Calculated properties

BaSi<sub>6</sub>N<sub>8</sub> in Imm2, +3.6% shear strain between [001] and [010] by DFT (r2SCAN) -> mean distance to the nearest neighbour 1.784 Å, shortest distance from Si to its first shell of neighbours 1.667 Å, longest distance from Si to its first shell of neighbours 1.766 Å
Pb<sub>4</sub>CCl<sub>4</sub> in I4/mmm, on the lattice of Cd4CCl4 by DFT (r2SCAN) -> mean distance to the nearest neighbour 2.603 Å, mean distance from the Pb site to its first shell of neighbours 2.405 Å
hafnium tungsten cobalt silicide HfWCoSi<sub>2</sub> in I-4m2, +3% biaxial strain in the (001) plane, other dimensions held by DFT (PBEsol) -> mean distance to the nearest neighbour 2.494 Å, shortest distance from W to its first shell of neighbours 2.431 Å, longest distance from W to its first shell of neighbours 2.714 Å
Cu-Co-Ni compound CuCo<sub>2</sub>Ni in P3m1, on the lattice of IrCo2Ni by DFT (PBEsol) -> mean distance to the nearest neighbour 2.470 Å, mean distance from the Cu site to its 12 nearest neighbours 2.576 Å
Y-Zn-Sn compound YZnSn in Ima2, on the lattice of LaZnSn by DFT (PBEsol) -> mean distance to the nearest neighbour 2.787 Å, mean distance from the Y site to its 12 nearest neighbours 3.357 Å
Pt<sub>5</sub>SSe<sub>6</sub>Te<sub>3</sub> in P3m1, +1% biaxial strain in the (0001) plane, other dimensions held by r²SCAN+D3(BJ) -> mean distance to the nearest neighbour 2.566 Å, shortest distance from Pt to its first shell of neighbours 2.481 Å, longest distance from Pt to its first shell of neighbours 2.664 Å
HfMo2Cr in P2/m, +3.38% shear strain between [010] and [100] by DFT (PBEsol) -> mean distance to the nearest neighbour 2.626 Å, shortest distance from Mo to its first shell of neighbours 2.604 Å, longest distance from Mo to its first shell of neighbours 3.290 Å
NbNBr in Pmn2<sub>1</sub>, on the lattice of NbNCl by r²SCAN+D3(BJ) -> mean distance to the nearest neighbour 2.117 Å, mean distance from the Br site to its 2 nearest neighbours 2.612 Å
Sn<sub>4</sub>N<sub>4</sub>Cl<sub>3</sub>Br, 2D sheet, on the lattice of Ti4N4Cl3Br by DFT (PBEsol) -> mean distance to the nearest neighbour 2.207 Å, height between the outermost atoms 6.058 Å, mean distance from the Sn site to its 4 nearest neighbours 2.113 Å
Pt-Ag-Cu-Ni compound PtAgCuNi in Pmmm, on the lattice of PtAgCuAl by DFT (PBEsol) -> mean distance to the nearest neighbour 2.636 Å, mean distance from the Ni site to its 12 nearest neighbours 2.723 Å
GeSiN<sub>2</sub>O in Cm, -1.5% biaxial strain in the (001) plane, other dimensions held by DFT (PBE) -> mean distance to the nearest neighbour 1.707 Å, shortest distance from N to its first shell of neighbours 1.744 Å, longest distance from N to its first shell of neighbours 1.852 Å
barium copper ruthenium arsenide BaCuRuAs<sub>2</sub> in I-4m2, +1.5% biaxial strain in the (001) plane, other dimensions held by DFT (r2SCAN) -> mean distance to the nearest neighbour 2.655 Å, shortest distance from Ru to its first shell of neighbours 2.444 Å, longest distance from Ru to its first shell of neighbours 2.444 Å
MnNiSSe in Pmc2<sub>1</sub>, +1% uniaxial strain along [100], other dimensions held by DFT (PBEsol) -> mean distance to the nearest neighbour 2.213 Å, shortest distance from Se to its first shell of neighbours 2.355 Å, longest distance from Se to its first shell of neighbours 2.476 Å
pyrochlore Cd<sub>2</sub>Ta<sub>2</sub>O<sub>7</sub>, +3% uniaxial strain along [110], other dimensions held by DFT (PBEsol) -> mean distance to the nearest neighbour 2.056 Å, shortest distance from Cd to its first shell of neighbours 2.255 Å, longest distance from Cd to its first shell of neighbours 2.291 Å
Pd-Au-Ag compound PdAuAg<sub>2</sub> in Pmm2, -3% biaxial strain in the (001) plane, other dimensions held by DFT (PBEsol) -> mean distance to the nearest neighbour 2.747 Å, shortest distance from Au to its first shell of neighbours 2.747 Å, longest distance from Au to its first shell of neighbours 2.796 Å
HfZrGe2O8 in I-4, +1.6% biaxial strain in the (001) plane, other dimensions held by DFT (PBE) -> mean distance to the nearest neighbour 1.880 Å, shortest distance from Hf to its first shell of neighbours 2.172 Å, longest distance from Hf to its first shell of neighbours 2.297 Å
tungsten oxide WO<sub>2</sub> in P4<sub>2</sub>/mnm, on the lattice of CrO2 by DFT (PBEsol) -> mean distance to the nearest neighbour 1.838 Å, mean distance from the W site to its 6 nearest neighbours 1.895 Å
β-SiC, +2% biaxial strain in the (111) plane, other dimensions held by DFT (PBEsol) -> mean distance to the nearest neighbour 1.897 Å, shortest distance from C to its first shell of neighbours 1.897 Å, longest distance from C to its first shell of neighbours 1.918 Å
Rb2SnBr6 in Fm-3m, on the lattice of Rb2SnI6 by DFT (PBE) -> mean distance to the nearest neighbour 3.012 Å, mean distance from the Br site to its first shell of neighbours 2.670 Å
Ni2InSb in Pmn21, -3% uniaxial strain along [010], other dimensions held by DFT (PBEsol) -> mean distance to the nearest neighbour 2.536 Å, shortest distance from Sb to its first shell of neighbours 2.488 Å, longest distance from Sb to its first shell of neighbours 2.598 Å
Ga<sub>2</sub>AlP<sub>2</sub>Sb in P3m1, on the lattice of Ga2AlAs2Sb by DFT (r2SCAN) -> mean distance to the nearest neighbour 2.460 Å, mean distance from the P site to its 4 nearest neighbours 2.475 Å
In2Al3As4Sb in R3m, +1.6% uniaxial strain along [11-20], other dimensions held by DFT (PBEsol) -> mean distance to the nearest neighbour 2.516 Å, shortest distance from Al to its first shell of neighbours 2.456 Å, longest distance from Al to its first shell of neighbours 2.632 Å
1T-TaSe<sub>2</sub>, -2.25% biaxial strain in the (0001) plane, other dimensions held by PBE+D3(BJ) -> mean distance to the nearest neighbour 2.581 Å, shortest distance from Se to its first shell of neighbours 2.581 Å, longest distance from Se to its first shell of neighbours 2.581 Å
GeAs<sub>2</sub>STe<sub>3</sub>, 2D sheet, on the lattice of GeSb2STe3 by DFT (LDA) -> mean distance to the nearest neighbour 2.756 Å, height between the outermost atoms 9.393 Å, mean distance from the As site to its first shell of neighbours 2.794 Å
WMo2ReS8 in P3m1, +1% equibiaxial strain in (0001), other strain components zero by PBE+D3(BJ) -> mean distance to the nearest neighbour 2.405 Å, shortest distance from W to its first shell of neighbours 2.414 Å, longest distance from W to its first shell of neighbours 2.414 Å
MgCdGe<sub>2</sub>O<sub>6</sub> in Pmn2<sub>1</sub>, on the lattice of MgCdSn2O6 by DFT (PBEsol) -> mean distance to the nearest neighbour 2.047 Å, mean distance from the Ge site to its 6 nearest neighbours 2.025 Å
Hf2TiC3 in P2/m, -3.6% biaxial strain in the (001) plane, other dimensions held by DFT (PBEsol) -> mean distance to the nearest neighbour 2.184 Å, shortest distance from C to its first shell of neighbours 2.164 Å, longest distance from C to its first shell of neighbours 2.254 Å
zinc sulfide Zn<sub>3</sub>S<sub>4</sub> in Fd-3m, on the lattice of Co3S4 by DFT (PBE) -> mean distance to the nearest neighbour 2.150 Å, mean distance from the Zn site to its first shell of neighbours 2.229 Å
tantalum platinum sulfide TaPtS<sub>4</sub> in P2/m, on the lattice of TaPtSe4 by PBE+D3(BJ) -> mean distance to the nearest neighbour 2.453 Å, mean distance from the S site to its 3 nearest neighbours 2.473 Å
zinc-blende SiGe in F-43m, +1% biaxial strain in the (001) plane, other dimensions held by DFT (PBEsol) -> mean distance to the nearest neighbour 2.414 Å, shortest distance from Ge to its first shell of neighbours 2.414 Å, longest distance from Ge to its first shell of neighbours 2.414 Å
lanthanum scandium oxide LaScO<sub>3</sub> in Pm-3m, on the lattice of LaAlO3 by DFT (PBEsol) -> mean distance to the nearest neighbour 2.042 Å, mean distance from the Sc site to its 6 nearest neighbours 1.886 Å
Ru7Ir3 in P3m1, +2.25% shear strain between [11-20] and [1-100] by DFT (PBEsol) -> mean distance to the nearest neighbour 2.626 Å, shortest distance from Ru to its first shell of neighbours 2.592 Å, longest distance from Ru to its first shell of neighbours 2.727 Å